r2SCAN+rVV10 shifted to the HSE06 gap predicts that Cs2AgVSe4 (space group Fddd) has a na(589 nm) of 2.80, a nb(589 nm) of 2.67 and a c-axis refractive index at 589 nm of 2.62. r2SCAN shifted to the HSE06 gap predicts that Rb2SrPu2O7 (space group I4/mmm) has an index of refraction at 589 nm for light polarized perpendicular to the c-axis of 2.13 and a c-axis refractive index at 589 nm of 2.14. r2SCAN shifted to the HSE06 gap gives CsK3Cd2Pb2 (space group Pm) a principal index of refraction at λ = 589 nm with vibration direction 50° from c of 3.97, a refractive index at 589 nm in a direction 35° from the a axis of 2.38 and a nb(589 nm) of 4.03. r2SCAN+U+rVV10 shifted to the HSE06 gap gives Tl2MnF5·H2O (space group Cmcm) a na(589 nm) of 1.81, a nb(589 nm) of 1.81 and a c-axis refractive index at 589 nm of 1.75. r2SCAN+U shifted to the HSE06 gap predicts that SrCoO2Br (space group Cmcm) has a na(589 nm) of 1.98, a nb(589 nm) of 1.74 and a c-axis refractive index at 589 nm of 2.07. r2SCAN+rVV10 shifted to the HSE06 gap gives Rb2AgCrS4 (space group Fddd) a na(589 nm) of 2.73, a nb(589 nm) of 2.36 and a c-axis refractive index at 589 nm of 2.24. r2SCAN shifted to the HSE06 gap predicts that LiAcOBr2 (space group P4/nmm) has an index of refraction at 589 nm for light polarized perpendicular to the c-axis of 1.94 and a c-axis refractive index at 589 nm of 1.91. r2SCAN shifted to the HSE06 gap predicts that Mg5TiO4(BO3)2 (space group Pmc21) has a na(589 nm) of 1.90, a nb(589 nm) of 1.90 and a c-axis refractive index at 589 nm of 1.88. r2SCAN+U+rVV10 shifted to the HSE06 gap predicts that RbVBrCl4 (space group C2/m) has a principal index of refraction at λ = 589 nm with vibration direction 55° from c of 1.82, a nb(589 nm) of 1.90 and a refractive index at 589 nm in a direction 30° from the a axis of 1.98. r2SCAN+U shifted to the HSE06 gap gives Magnéli phase Ti6O11 a refractive index at 589 nm in a direction 49° from the a axis of 1.62, an index of refraction at 18° to the b-axis for a wavelength of 589 nm of 2.22 and a principal index of refraction at λ = 589 nm with vibration direction 29° from c of 2.41. r2SCAN+rVV10 shifted to the HSE06 gap predicts that K2Li2TeSe (space group P4mm) has an index of refraction at 589 nm for light polarized perpendicular to the c-axis of 2.14 and a c-axis refractive index at 589 nm of 2.16. r2SCAN+rVV10 shifted to the HSE06 gap predicts that RbGaPo2 (space group I4/mcm) has an index of refraction at 589 nm for light polarized perpendicular to the c-axis of 3.58 and a c-axis refractive index at 589 nm of 3.94. r2SCAN shifted to the HSE06 gap gives Eu2(C2O4)(HPO3)2·4H2O (space group P-1) an index of refraction at 43° to the b-axis for a wavelength of 589 nm of 1.57, an index of refraction at 48° to the b-axis for a wavelength of 589 nm of 1.64 and a principal index of refraction at λ = 589 nm with vibration direction 47° from c of 1.69. r2SCAN+rVV10 shifted to the HSE06 gap gives Fr2K2OI2 (space group I4/mmm) an index of refraction at 589 nm for light polarized perpendicular to the c-axis of 1.79 and a c-axis refractive index at 589 nm of 1.96. r2SCAN+rVV10 shifted to the HSE06 gap gives Mg3HgCl8 (space group R-3m) an index of refraction at 589 nm for light polarized perpendicular to the c-axis of 1.83 and a c-axis refractive index at 589 nm of 1.78. r2SCAN shifted to the HSE06 gap gives Rb3CeAc3O8 (space group R-3m) an index of refraction at 589 nm for light polarized perpendicular to the c-axis of 1.86 and a c-axis refractive index at 589 nm of 1.74.